Computed values

At the DFT-PBEsol level, SnGeSSe in Pmmn (remark: without LO-TO splitting) shows a highest-frequency Γ mode without LO–TO splitting of 180 cm^-1. At the PET-MAD-S 1.6+D3(BJ) (machine-learned potential) level, ZrGeSeTe3 in Cmc21 (remark: without LO-TO splitting) shows a highest-frequency Γ mode without LO–TO splitting of 236 cm^-1.